orthorhombic cobalt phosphosulphide (CoPS) in Pmn2₁, no. 31
functional: PET-OMat-S (machine-learned potential)
atomic volume: 13.6 Å^3/atom

orthorhombic MgPd₃O₆ in Cmmm, no. 65, Cu_Pd (6-fold site), substitution level 1/12
functional: r2SCAN+D3(BJ)-ATM
remark: doubtful: the moment doesn't fit the electron count, so bands are partly filled on this k-mesh
calculated maximum bandgap in the neighbourhood of the Fermi energy: 0.455 eV
calculated ε(lowest unoccupied) − ε(highest occupied): 0.000 eV

rhombohedral Cd₂Zn₃S₂Te₃ in R3m, no. 160, neutral Znᵢ, supercell of 30 atoms
functional: WC
calculated maximum bandgap in the neighbourhood of the Fermi energy: 0.504 eV
calculated ε(lowest unoccupied) − ε(highest occupied): 0.504 eV

Sn2Pt2S5Se3 in P3m1, Ga substituting for Pt (next to 6 S), 1 in 6
functional: DFT-LDA
calculated ε(lowest unoccupied) − ε(highest occupied): 0.000 eV

tetragonal ThFe₂Ge₂ in I4/mmm, no. 139, In_Ge, substitution level 1/10
functional: DFT (PBEsol)
mean density of states in a window of roughly ±0.4 eV centred on E_F: 0.846 states/eV per atom

triclinic CrTiCN in P1̄, no. 2, neutral C_N, supercell of 32 atoms
functional: DFT (PBEsol)
average outward breathing displacement of the defect's nearest neighbours: -0.059 Å
largest displacement of a host atom: 0.216 Å

monoclinic strontium tellurate (SrTeO₄) in P2/c, no. 13, (0 1 0) surface, 6.0 Å slab
functional: HISS
ionization energy: 7.30 eV

TaNi2Cu in Pmmn
functional: r2SCAN meta-GGA
unit cell dimension a: 4.297 Å
unit cell dimension b: 5.204 Å
c lattice constant: 4.418 Å
volumetric mass density: 12.16 g/cm^3
⟨d_NN⟩: 2.500 Å
average distance d_avg from Ta to the 12 nearest atoms: 2.604 Å